First-principles data

HCOOH adsorbed on Si(111), with one H on each top Si atom, coverage 0.87 per nm², intact / HSE06-D3//r2SCAN+rVV10 (remark: not checked against measurements) / ΔE_ads (negative means binding): -0.20 eV
CO₂–MoSi₂(110) adsorption system (tetragonal substrate, molybdenum/silicon surface termination) / r2SCAN+rVV10//rev-vdW-DF2 (remark: the same calculation in rev-vdW-DF2 missed its lab check) / binding energy to the surface (negative if bound): -1.12 eV / reaction energy to form it from the gases H₂O, CH₄ and H₂: 1.21 eV